| Formula | Symmetry | System | Method | Remark | Result |
|---|---|---|---|---|---|
| amorphous oxide of Ga and Zn in the atomic ratio 5:1 | - | O atom (bonded to 3 Ga; 2.47 Å from the defect) at interstitial H (charge -1; as H on metal; nearest metals Ga at 1.6 Å, Ga at 2.1 Å, Ga at 2.5 Å, Ga at 3.0 Å and Ga at 3.7 Å) | HSE06 on r2SCAN geometries | such values missed their lab check; a learned potential made the glass; usually not the lowest form at this charge; includes a lasting rearrangement of the glass | oxygen-17 quadrupolar coupling C_Q 5.87 MHz |
| luzonite Ga₃AlAs₄ | P4̄3m | Sr at the Al position (Sr(Al)), atomically ordered alloy | HSE06 | a charge may not be stable; not checked against measurements | most positive thermodynamically stable charge state 1 e |
| monoclinic zirconium dioxide | P2₁/c | Mg–Si complex (Mg(Zr)–Si(Zr)), charge -1, spin 1/2, about C1 symmetry, nucleus: O with 2 Zr at 2.09 to 2.15 Å, with the most spin | HSE06 | this charge is never the stable one | p-orbital spin population in the atom's PAW sphere 0.691 electrons |
| Ga_Si near the interface of the Si₃N₄-capped polar faces of Al₀.₂₅Ga₀.₇₅N | - | Al₀.₂₅Ga₀.₇₅N(0001) metal face/a-Si₃N₄ interface 1, 1.9 Å into the Si₃N₄, at a site bonded to 4 N | HSE06 | one site in one model; the defect moves or rebonds away from this site | total spin magnetization in charge state +1 0.00 μB; shortest bond length of the Ga atom, to H, charge state +1 1.862 Å; IAO charge on the gallium atom (q = +1) 0.83 e |